intermetallic Ca2Cu3 [P-3m1, no. 164]; PET-MAD-S 1.6 (machine-learned potential) (remark: without LO-TO splitting); ω_max(Γ) 239 1/cm
intermetallic Ag3GaAl2 [Pmmn, no. 59]; PET-OMAD-S (machine-learned potential) (remark: without LO-TO splitting); ω_max(Γ) 271 1/cm
intermetallic Y6PdBi2 [P-62m, no. 189]; PBEsol (remark: without LO-TO splitting); ω_max(Γ) 164 1/cm
tungsten mercury thallium fluoride WHg2TlF6 [Immm, no. 71]; PET-MAD-S 1.6 (machine-learned potential) (remark: without LO-TO splitting); ω_max(Γ) 626 1/cm
ZnCd2S2Te [P3m1, no. 156]; Stillinger-Weber (force field) (remark: without LO-TO splitting); ω_max(Γ) 408 1/cm
cobalt ruthenium phosphide CoRuP2 [P21/m, no. 11]; PBEsol (remark: without LO-TO splitting); ω_max(Γ) 438 1/cm
Nb2Hf2CN2 [Imm2, no. 44]; PET-OMAD-S (machine-learned potential) (remark: without LO-TO splitting); ω_max(Γ) 654 1/cm
strontium ruthenium osmium oxide SrRuOsO6 [P312, no. 149]; SevenNet-l3i5 (machine-learned potential) (remark: without LO-TO splitting); ω_max(Γ) 637 1/cm
intermetallic Co4NiAl3 [R3m, no. 160]; PET-OMat-S (machine-learned potential) (remark: without LO-TO splitting); ω_max(Γ) 366 1/cm
BiBaS2F [P4/nmm, no. 129]; SevenNet-l3i5 (machine-learned potential) (remark: without LO-TO splitting); ω_max(Γ) 350 1/cm
intermetallic Ca5Mg [P4/mmm, no. 123]; MEAM (force field) (remark: without LO-TO splitting); ω_max(Γ) 186 1/cm
intermetallic ScIrCoGa [F-43m, no. 216]; PBEsol (remark: without LO-TO splitting); ω_max(Γ) 288 1/cm